| formula | symmetry | case | theory | remark | specific surface energy [J/m2] |
|---|---|---|---|---|---|
| Fe6Co | R-3m, no. 166 | (0001) surface plane, 11.3 Å film | HISS | doubtful: it includes the strain energy of another functional's geometry | 2.2 |
| Co2Ge | P4/nmm, no. 129 | (001) surface plane, 17.5 Å film | rev-vdW-DF2 | doubtful: it includes the strain energy of another functional's geometry | 1.4 |
| La3NOS2 | C2/m | (110) surface, 7.8 Å film | DFT-HSE06 | - | 1.0 |
| BaPtIn2 | Cmcm | (110) surface, 8.4 Å film | DFT-PBEsol | - | 0.9 |
| Ti4Al3 | P63/m, no. 176 | (0001) surface plane, 4.5 Å film | DFT-PBEsol | - | 1.9 |
| LiNbOsSn | F-43m | (110) surface, 6.7 Å film | rev-vdW-DF2 | doubtful: it includes the strain energy of another functional's geometry | 2.0 |
| Mg3Rh2Zn4 | C2/m, no. 12 | (001) surface plane, 7.7 Å film | PET-OMat-S (machine-learned potential) | - | 0.8 |
| Ba4SrAu5 | P4/mmm, no. 123 | (110) surface plane, 5.5 Å film | DFT-PBEsol | - | 0.5 |
| BaMgAgGa | R3m, no. 160 | (11-20) surface plane, 9.4 Å film | DFT-r2SCAN | doubtful: it includes the strain energy of another functional's geometry | 0.6 |
| Cs2PdTe2 | Immm, no. 71 | (010) surface plane, 8.2 Å film | DFT (LDA) | doubtful: it includes the strain energy of another functional's geometry | 0.4 |
| Zr3PtCu2Al3 | P-62m, no. 189 | (10-10) surface plane, 22.7 Å film | r2SCAN+SOC | doubtful: it includes the strain energy of another functional's geometry | 2.2 |
| TaW | P-1, no. 2 | (001) surface plane, 9.1 Å film | DFT-HSE06 | doubtful: it includes the strain energy of another functional's geometry | 2.9 |